Calculated properties

With HSE06, we obtain for CaScAl3O7 (calcium scandium aluminum oxide) (space group P21) a HSE06 Fermi surface complexity factor for electrons of 1, a HSE06 electron effective mass along the lightest direction of 0.48 m₀, a HSE06 electron effective mass along the heaviest direction of 0.57 m₀, a minimum same-k energy spacing from the lowest conduction band to the next near the conduction band minimum in HSE06 of 0.68 eV, an assured electron complexity factor (HSE06) of 1 and an assured HSE06 electron DOS effective mass of 0.50 m₀.
With r2SCAN, we obtain for a (102)-oriented surface of Pd2GaSi (palladium gallium silicide) (space group P21) a specific surface energy of 0.98 J/m2.